* CuAs2O4 (P4_2/mbc): r²SCAN+U+rVV10, quasi-harmonic to first order directionally averaged coefficient of linear thermal expansion α_L at 300 K from r2SCAN+U 12.4 ppm/°C, average Grüneisen parameter at 300 K (r2SCAN+U) 0.69, (∂p/∂T)_V (300 K, r2SCAN+U) 1.53 MPa/K, coefficient of linear thermal expansion (CLTE) in the a direction at 300 K calculated with r²SCAN+U 19.0 ppm/°C, α_b at 300 K from r2SCAN+U 19.0 ppm/°C, c-axis thermal expansion coefficient at 300 K (r2SCAN+U) -0.8 ppm/°C